First-principles data

compound  space group  system  theory  remark  result
ZrGa2  P6/mmm, No. 191  -  DFT-r2SCAN  doubtful  mean Fermi velocity 4.828 10⁵ m/s
Ni2PdIn  P4/mmm, No. 123  at the lattice parameters of Ni2AuIn  DFT-r2SCAN  doubtful  mean Fermi velocity 2.831 10⁵ m/s
MgPt2In  P4/mmm, No. 123  -  DFT-r2SCAN  doubtful  mean Fermi velocity 10.13 10⁵ m/s
Ti3Cu  P4/mmm, No. 123  -  DFT (LDA)  doubtful  mean Fermi velocity 2.108 10⁵ m/s
CsCl-type MnPd  -  -  rVV10  not the ground state; doubtful  mean Fermi velocity 4.778 10⁵ m/s
FeS  P63/mmc  -  DFT (LDA)  doubtful  mean Fermi velocity 2.531 10⁵ m/s
Ni2CuIn  P4/mmm, No. 123  -  DFT-HSE06  doubtful  mean Fermi velocity 5.618 10⁵ m/s
kotulskite (PdTe)  P63/mmc  +2.4% uniaxial strain along [1-100]  v2-sregTM  doubtful  mean Fermi velocity 5.534 10⁵ m/s
Ca3Al  P4/mmm  on the lattice of Ca3Mg  DFT (LDA)  -  mean Fermi velocity 2.349 10⁵ m/s
VRh2Pd  P4/mmm, No. 123  -  PBEsol+SOC  -  mean Fermi velocity 2.850 10⁵ m/s
WRu2Cu  P4/mmm, No. 123  at the lattice parameters of WPt2Cu  mBEEF  doubtful  mean Fermi velocity 3.671 10⁵ m/s
PtTe3  P4/mmm, No. 123  -  DFT-PBEsol  doubtful  mean Fermi velocity 9.903 10⁵ m/s
LuLaC2  R-3m  on the lattice of LuLaO2  DFT (LDA)  doubtful  mean Fermi velocity 2.525 10⁵ m/s
ZnSbAs2  Cm, No. 8  -  DFT (LDA)  doubtful  mean Fermi velocity 7.327 10⁵ m/s
ordered Ba0.5Sr0.25Ca0.25  Cmmm, No. 65  -  DFT-HSE06  doubtful  mean Fermi velocity 2.433 10⁵ m/s
Sr2AgAl  P4/mmm  -  DFT-r2SCAN  -  mean Fermi velocity 4.128 10⁵ m/s; Drude plasma energy (mean over directions) 4.271 eV; Drude plasma energy (in the basal plane) 4.517 eV; Drude plasma energy (along c) 3.730 eV; resistivity times mean free path, ρλ (mean over directions) 15.61 10⁻¹⁶ Ω m²; resistivity times mean free path, ρλ (in the basal plane) 15.00 10⁻¹⁶ Ω m²